DFT results

Crystal; Symmetry; Case; Method; Remark; Result
LaAl; Cmcm, #63; Ga substitutional on Al (10-fold site), 1 in 16; r2SCAN; -; density of states within about 0.4 eV of the Fermi level 0.617 states/eV per atom
TaZn₃ (0001) surface; P6₃/mmc, #194; 11.1 Å film; r2SCAN+SOC; -; work function 4.28 eV
Pd₃AuBi₂Sb₆; R-3, #148; -; LDA; doubtful: it includes the strain energy of another functional's geometry; formation energy -0.26 eV/atom
BiScTe₃; R3m, #160; isolated sheet, 2 layers; rev-vdW-DF2; doubtful; ionization potential 5.42 eV